Formula; Space group; Case; Theory; Result
monoclinic BiRhBa; C2/m; -; r2SCAN+rVV10; "ε″ (interband, 3 eV) 9.1; ε″ (interband, 5 eV) 6.7"
ScFe3Si2; P6/mmm; -; r²SCAN; "EFG V_zz (Si) -5.31 ×10²¹ V/m²; EFG asymmetry parameter η at the Si site 0.00"
monoclinic Y₅SbTe₅; C2/m; -; r2SCAN+rVV10; "ε″ (interband, 3 eV) 7.8; ε″ (interband, 5 eV) 8.7"
FeInIrO6; P-31c; -; r2SCAN+U; "average Bader volume per Fe atom 8.1 Å^3; average Bader volume per In atom 11.2 Å^3; average Bader volume per Ir atom 10.5 Å^3; average Bader volume per O atom 11.8 Å^3"
SrCoIrGe2; I-4m2; 193Ir Mössbauer spectrum; r²SCAN; iridium isomer shift referenced to metallic iridium -0.09 mm/s
monoclinic VNbSi₄; P2; -; r²SCAN; "N_4d(E_F) of Nb in states/(eV·Nb atom) 0.76; N_3d(E_F) of V in states/(eV·V atom) 1.28; N_3p(E_F) of Si in states/(eV·Si atom) 0.10"
hexagonal Ga₂Ru₃La; P6/mmm; -; r²SCAN; "4s orbital population per Ga atom (occupied states) 1.1; mean energy of the filled gallium 4s states measured from the Fermi level -7.06 eV; 4p orbital population per Ga atom (occupied states) 2.1; mean energy of the filled gallium 4p states measured from the Fermi level -3.27 eV"
orthorhombic Cr₂MoGe; Ama2; -; r²SCAN; "C44 119 GPa; C55 104 GPa; C66 102 GPa"